Computed values

r²SCAN run on Cu4Mg8Y(112) surface [I4/mmm] finished: electron work function = 3.49 eV
r²SCAN run on N3SrZr2(101) surface [Pnma] finished: electron work function = 1.99 eV
RPBE run on In6Sn7(0001) surface [R-3m] finished: electron work function = 3.67 eV
r²SCAN run on B2Mn2Sc(116) surface [I4/mmm] finished: electron work function = 3.90 eV
r2SCAN+rVV10 run on Mg3Ag4In [R-3m], (0001) surface finished: electron work function = 4.38 eV
r²SCAN run on TaTc2Ti(210) surface [Fm-3m] finished: electron work function = 4.01 eV
r²SCAN run on NbIrGe [Pnma], (112) surface finished: electron work function = 4.69 eV
r²SCAN run on Pd9ZnSb2 [P4/mmm], (113) surface finished: electron work function = 4.74 eV
r²SCAN run on Mo5Ta7(110) surface [P4/mmm] finished: electron work function = 4.70 eV
r²SCAN run on CaHgCd2 [Cmcm], (110) surface finished: electron work function = 3.23 eV
r²SCAN run on Al3CTa5(11-20) surface [P63/mcm] finished: electron work function = 4.60 eV
r²SCAN run on CuIn4Li(301) surface [I422] finished: electron work function = 3.59 eV